Calculated properties

Calculations on the reaction Ir(MeCp)* + O* → Ir(cyclo[C(CH2)CHCHCHCH])* + OH* on Ir(100) with harmonic transition-state theory on optB88-vdW//rev-vdW-DF2 (remark: the same calculation in rev-vdW-DF2 missed its lab check on barriers; an adsorbate's ring lies on the surface, and has nearly left its metal) yield a log₁₀(k_−1/s⁻¹), reverse step, per site with θ = 1 for each reacting adsorbate, T = 300 °C of 1.7.
With harmonic transition-state theory on RPBE//rev-vdW-DF2, we obtain for the dissociation of Ru(C₆H₆)(chd)* into Ru(C₆H₆)* and chd* on Ru(101̄1) (chd: 1,3-cyclohexadiene) (remark: an adsorbate's ring lies on the surface, and has nearly left its metal; the path may rise further; only an estimate, as no saddle converged) a log₁₀(k_−1/s⁻¹), reverse step, per site with θ = 1 for each reacting adsorbate, T = 300 °C of -12.9.